Calculated properties

formula; space group; functional; remark; formation energy [eV/atom]
WRe4Al; F-43m; PBEsol; -; 0.32
Mg2Na2AsP; P-4m2; HSE06; doubtful: it includes the strain energy of another functional's geometry; -0.62
SnHf5Si2; I4/mcm; PBEsol; -; -0.69
PdCu5V2; P-4m2; PBEsol; -; 0.10